## Y2Pt3Zn (Fmmm)
r²SCAN results
imaginary part of the dielectric constant due to interband transitions at 0.5 eV: 76
imaginary part of the dielectric constant due to interband transitions at 0.75 eV: 38
imaginary part of the dielectric constant due to interband transitions at 1 eV: 23
imaginary part of the dielectric constant due to interband transitions at 1.25 eV: 17
imaginary part of the dielectric constant due to interband transitions at 1.5 eV: 17
imaginary part of the dielectric constant due to interband transitions at 2 eV: 15

## parageorgbokiite (Cu5O2(SeO3)2Cl2)
r²SCAN results
elastic modulus c46: 4.5 GPa

## ZrTaPd4 (No. 65)
r²SCAN results
unscreened Drude plasma energy: 4.25 eV
lowest bare plasma energy over all polarisations: 3.81 eV
lowest bulk plasmon energy: 11.21 eV
solar absorptance of an opaque sample: 52 %
daylight transmittance of a 10 nm film: 27 %
hyperbolic bandwidth: 0.00 eV

## C10H9BrClNO2 (No. 4)
r2SCAN+rVV10 results
elastic modulus c46: 1.3 GPa

## La4Ti3O12 (No. 2)
r²SCAN results
shortest Ti–O distance: 1.78 Å
shortest La–O distance: 2.29 Å

## CsH2Te (Cmcm)
r2SCAN+rVV10 results
C_abs/V of a small sphere in water (400–700 nm): 6.0 μm²/μm³
C_abs/V of a small sphere in water (700–1350 nm): 11 μm²/μm³

## Sr2Pt(OH)8 (No. 14)
r²SCAN results
B/G ratio: 1.93
speed of longitudinal sound waves: 4.65 km s⁻¹
v_t: 2.57 km s⁻¹
average sound velocity: 2.87 km s⁻¹
Debye temperature: 403 K
minimum lattice thermal conductivity κ_min: 1.2 W/mK

## La4MgGa2 (No. 166)
r²SCAN results
C_abs/V of a small sphere in water (400–700 nm): 14 μm²/μm³
C_abs/V of a small sphere in water (700–1350 nm): 4.9 μm²/μm³

## ScPd5In4 (No. 123)
r²SCAN results
principal component of the electric field gradient at the scandium site: 1.71 ×10²¹ V/m²
Sc quadrupolar asymmetry parameter η_Q: 0.00
modulus of the scandium nuclear quadrupole coupling e²Qq/h: 9.08 MHz
highest NQR transition frequency for Sc: 1.95 MHz

## AlVW2O8 (No. 13)
r2SCAN+U results
shortest W–O distance: 1.84 Å
shortest Al–O distance: 1.88 Å
shortest V–O distance: 1.98 Å

## TaNi4Ag (F-43m)
r²SCAN results
smallest nickel–nickel separation d_min: 2.36 Å
shortest Ni–Ag distance: 2.76 Å
shortest Ta–Ni distance: 2.76 Å

## Nb3Co6Si2 (No. 229)
r²SCAN results
shortest Co–Si distance: 2.32 Å
shortest Nb–Co distance: 2.58 Å

## PuNi4 (No. 12)
r²SCAN results
Pu spin moment magnitude (with SOC): 4.23 μ_B
net spin moment with SOC: 3.44 μB per formula unit

## Sc2Rh5B2As (P4/mbm)
r²SCAN results
mean Bader charge on scandium atoms: 1.65 e
mean Bader charge on rhodium atoms: -0.56 e
mean Bader charge on boron atoms: -0.17 e
mean Bader charge on arsenic atoms: -0.19 e

## C22H36CdN6O10S4 (No. 2)
r2SCAN+rVV10 shifted to the HSE06 gap results
refractive index n (λ → ∞): 1.78
electronic dielectric constant: 3.17
real refractive index (589 nm): 1.83
double refraction at long wavelengths: 0.222
Δn(589 nm): 0.271
Abbe coefficient: 20

## YMg3Al8 (No. 156)
r²SCAN results
average atomic basin volume of yttrium from Bader analysis: 16.9 Å³
average atomic basin volume of magnesium from Bader analysis: 7.2 Å³
average atomic basin volume of aluminum from Bader analysis: 23.4 Å³

## Ta3Ni20B6 (No. 225)
r²SCAN results
electron occupation of the 5d subshell per tantalum atom: 4.0
mean energy of the filled tantalum 5d states measured from the Fermi level: -3.47 eV
electron occupation of the 3d subshell per nickel atom: 8.8
mean energy of the filled nickel 3d states measured from the Fermi level: -2.39 eV
electron occupation of the 2p subshell per boron atom: 2.8
mean energy of the filled boron 2p states measured from the Fermi level: -4.84 eV

## GdIn3S6 (No. 11)
r²SCAN results
magnetic moment at the Gd site: 6.98 μ_B

## Co2ZrGa (No. 194)
r²SCAN results
resistivity–mean free path product along the worst axis: 29.3 ×10⁻¹⁶ Ω m²

## Ca8Bi5As (No. 82)
r2SCAN+rVV10 results
Fermi-level DOS projected onto Ca 3d orbitals (per eV per Ca atom): 0.28
Fermi-level DOS projected onto Bi 6s orbitals (per eV per Bi atom): 0.006
Fermi-level DOS projected onto Bi 6p orbitals (per eV per Bi atom): 1.16
Fermi-level DOS projected onto As 4s orbitals (per eV per As atom): 0.005
Fermi-level DOS projected onto As 4p orbitals (per eV per As atom): 0.32

## HoCoC2 (No. 38)
r²SCAN results
450 nm reflectance: 40 %
550 nm reflectance: 33 %
633 nm reflectance: 37 %
650 nm reflectance: 39 %

## RbCuAuBr6 (No. 1)
r2SCAN+rVV10 results
heat of formation: -0.6 eV atom⁻¹

## YSc2Cu4Ge2Si2 (No. 71)
r²SCAN results
g(E_F): 0.19 per eV per atom

## C18H10Cl2N2 (No. 14)
r2SCAN+rVV10 results
shortest H–N distance: 1.01 Å
shortest C–H distance: 1.08 Å
shortest C–N distance: 1.38 Å
smallest carbon–carbon separation d_min: 1.39 Å
shortest C–Cl distance: 1.74 Å